DFT results

[RPBE] a single O adatom on Mg(0001) (remark: not checked against measurements): E_ads (vs. isolated atom, negative = bound) = -6.947 eV
[r²SCAN+rVV10 on rev-vdW-DF2 geometries] bare (110)-oriented tantalum surface, ordered monolayer of the alkyne C6H10 (R-C≡CH → RCC* + ½ H2, R = butyl) (remark: not checked against measurements; a small difference, which magnifies errors): differential reaction energy per molecule from 3.72 to 4.35 molecules/nm² (negative = favorable) = -4.7 eV, differential reaction energy per molecule from 4.35 to 5.21 molecules/nm² (negative = favorable) = -3.3 eV
[LDA] ZrO2:Sc (Pca2₁, 12.5% cation-site substitution, 3.12% of O sites vacant for charge balance), (001) film, 0% biaxial strain, Zr28Sc4O62 SQS cell, single domain, axis 1 = long axis, axis 3 ∥ P (fluorite reference) (remark: not checked against measurements; the polar phase is strongly distorted; functionals disagree widely): d33,f along the film normal = 1.67 pm/V
[r²SCAN on HSE06 geometries] tetragonal strontium titanate [I4/mcm, tetragonal], W_Ti defect, charge state +1, total spin 1/2, approximate point group C1 (remark: some of the distortion may be the host's own): combined contribution of all oxygen atoms to the net spin magnetisation = 0.10 electrons, combined contribution of all strontium atoms to the net spin magnetisation = 0.02 electrons, combined contribution of all titanium atoms to the net spin magnetisation = 0.58 electrons, combined contribution of all tungsten atoms to the net spin magnetisation = 0.30 electrons
[r²SCAN] amorphous In-Zn oxide (In:Zn = 1:3), O atom (bonded to 1 In and 3 Zn; 3.17 Å from the defect) at an O vacancy with one H 2.4 Å away (charge -1; as H on metal; the missing O was bonded to 1 In and 3 Zn; the metals nearest to the vacant site are In at 1.7 Å, Zn at 1.8 Å, Zn at 2.0 Å, Zn at 2.3 Å and In at 3.3 Å) (remark: not checked against measurements; a learned potential made the glass; it may ionize in a larger cell; metals trap two of the electrons, and in HSE06 such forms are almost never as stable as charge +1; without the cell's charged background, about 0.2 eV higher per unit of positive charge; with the core hole its sign may differ): O 1s binding energy shift in the initial-state approximation, relative to the O mean in the pristine film = 0.00 eV, initial-state contribution to the O 1s binding energy shift, referenced to the same atom with no defect present = -0.09 eV
[rev-vdW-DF2] Ru(0001) with no preadsorbed species, band of the skeletal bend at N bonded to two C, Ru and Ta (mixed with the skeletal bend at Ta bonded to four N and three Ru; the lower in wavenumber of 2 such; 3 modes per cell) at the reacting site after the step Ta(NMe2)5 → Ta(NMe2)4* + NMe2*, 1.0 nm² surface cell (remark: such values missed their lab check in r2SCAN+rVV10; the product may have lower forms): intensity-weighted band centre (harmonic) = 461 cm-1
[GGA-PBEsol] hydroxylated (101) face of α-cristobalite SiO2 with 4.9 OH nm⁻² present as single silanols, band of the N-C stretch of CH3 bonded to N (one mode per cell) at the reacting site after the step O-HfCl3* + MeNH2 → O-HfCl2(NHMe)* + HCl (earlier: HfCl4 binds at O-H and loses Cl as HCl), 1.6 nm² surface cell (remark: another conformer than in r2SCAN+rVV10; the product may have lower forms): bond length averaged over the stretching bonds = 1.466 angstrom
[LC-ωPBE-D3(BJ)/SMD//B3LYP-D4] aqueous Si-O scission with HF as the etching species (Si(OH)3-OSi(OH)3 cluster for SiO2), plus 4 explicit H2O, etchant conc. 1 M, proceeding associatively (remark: this method missed its lab check): ΔG(separated reactants → product complex) at 25 °C = 9.8 kJ/mol
[GGA-PBEsol] Rh(111) with no preadsorbed species, band of the symmetric Ti-Cl stretch of Cl bonded to Rh and Ti (one mode per cell) at the reacting site before the step TiCl3* → TiCl2* + Cl* (earlier: TiCl4 dissociates at its bond to Cl), 1.0 nm² surface cell: bond length averaged over the stretching bonds = 2.299 angstrom
[r²SCAN+rVV10] Pb_Ga point defect in suspended monolayer GaSe (remark: a lower bound, as the guest's own compounds aren't counted; not checked against measurements): E_form of the neutral defect, Ga-rich, Pb reference: fcc bulk = 1.91 eV, E_form of the neutral defect, Se-rich, Pb reference: fcc bulk = 0.65 eV
[DD-PBE0 on HSE06 geometries] beta-Ga2O3 [C2/m], Mo on Ga's site, charge +1, spin 1, on the Ga site with 6 O at a mean 2.00 Å, about C1 symmetry, nucleus: Ga with 4 O at 1.82 to 1.87 Å, 3.36 Å from the atom with the most spin (remark: the isotropic part lacks core polarization): isotropic hf interaction constant a of ⁶⁹Ga = 34.0 MHz, dipolar hyperfine coupling T(⁶⁹Ga) (A∥ = A_iso + 2T) = 1.70 MHz
[r²SCAN on HSE06 geometries] monoclinic HfO2 [P21/c], F on O's site next to Ti on Hf's site, charge -1, spin 1, on the O site with 3 Hf at a mean 2.08 Å, about C1 symmetry, nucleus: O with 2 Hf at 1.98 to 2.06 Å and 1 Ti at 2.13 Å, 2.13 Å from the atom with the most spin (remark: in a test radical the isotropic part was over 25% off the all-electron value): isotropic ¹⁷O hyperfine constant A_iso = 0.79 MHz, uniaxial hyperfine constant b of the oxygen-17 nucleus (A∥ = a + 2b) = -0.57 MHz